First-principles data

compound & system & functional & remark & result \\
\hline
β-Si3N4(0001) with 6.0 × 10¹⁴ cm⁻² OH and 6.0 × 10¹⁴ cm⁻² NH & reaction O-H* + MoF6 → O-MoF5* + HF, 1.50 nm² cell & rev-vdW-DF2//r²SCAN+rVV10 & r2SCAN+rVV10 missed its lab check on barriers; the slab has a lower form & ΔE_TS (vs. separated reactants) 0.61 eV \\
a-SiO2 (4.1 OH/nm²) & reaction O-[C5H13O2Si]* + Hf(NMe2)4 → O-Hf(NMe2)3* + [C5H13O2Si]NMe2 (Hf(NMe2)4 = tetrakis(dimethylamido)hafnium) at a full inhibitor layer of trimethoxy(propyl)silane (bound by Si(nPr)(OMe)3 + H* → SiC5H13O2* + CH4O; 2.8 per nm²), 1.45 nm² cell & r²SCAN+rVV10 & not checked against measurements; one patch of a glass that a learned potential made; the slab has a lower form & ΔE_TS (vs. separated reactants) 1.93 eV; activation energy from the adsorbed state 2.62 eV; energy change of reaction from isolated reactants to adsorbed products 0.80 eV; reaction energy between isolated reactants and isolated products 0.13 eV \\
amorphous HfO2 with 6.7 OH per nm² & reaction [C5H7O2]* + Ru(EtCp)2 → EtCp* + [C5H7O2]Ru(EtCp)* (Ru(EtCp)2 = bis(ethylcyclopentadienyl)ruthenium) at a full inhibitor layer of acetylacetone (enol) (bound by Hacac + OH* → C5H7O2* + H2O; 3.3 per nm²), 1.19 nm² cell & r²SCAN+rVV10 & not checked against measurements; from a constrained structure, not a true saddle; one patch of a glass that a learned potential made & ΔE_TS (vs. separated reactants) 3.80 eV \\
W (110), bare & reaction Si2Cl6 → Si2Cl5* + Cl*, 1.13 nm² cell & r²SCAN+rVV10 & this method missed its lab check on barriers & ΔE_TS (vs. separated reactants) -0.71 eV \\
a-Al2O3 (7.2 OH/nm²) & reaction Mo(CO)6 → Mo(CO)5* + CO at a full inhibitor layer of isopropanol (bound by iPrOH + OH* → C3H7O* + H2O; 3.6 per nm²), 1.11 nm² cell & HSE06-D3(BJ)//r²SCAN+rVV10 & not checked against measurements; a surface atom is drawn up, over an unknown barrier; from a constrained structure, not a true saddle; one patch of a glass that a learned potential made; the slab has a lower form & ΔE_TS (vs. separated reactants) 4.20 eV; activation energy from the adsorbed state 4.68 eV \\
Ru (0001), bare & reaction Hf(NMe2)4 → Hf(NMe2)3* + NMe2* (Hf(NMe2)4 = tetrakis(dimethylamido)hafnium) at a full inhibitor layer of butylamine (bound by BuNH2 → C4H10N* + ½ H2; 2.5 per nm²), 1.57 nm² cell & rev-vdW-DF2//r²SCAN+rVV10 & not checked against measurements; from a constrained structure, not a true saddle; the inhibitors move aside, over an unknown barrier & ΔE_TS (vs. separated reactants) 1.99 eV; activation energy from the adsorbed state 2.82 eV; ΔE‡ shift of the TS level by the inhibitor (inhibited − uninhibited, best site on each) 4.55 eV \\
bare TiN(100) slab & reaction Mo(PhEt)2 → C16H19Mo* + H* (by C-H scission, on the surface's metal atoms; Mo(PhEt)2 = bis(ethylbenzene)molybdenum) at a full inhibitor layer of trimethoxy(propyl)silane (bound by Si(nPr)(OMe)3 → SiC5H13O2* + CH3O*; 1.7 per nm²), 1.78 nm² cell & optB88-vdW//r²SCAN+rVV10 & not checked against measurements; an unconfirmed saddle & ΔE_TS (vs. separated reactants) 1.38 eV; activation energy from the adsorbed state 2.23 eV; ΔE‡ shift of the TS level by the inhibitor (inhibited − uninhibited, best site on each) 1.49 eV \\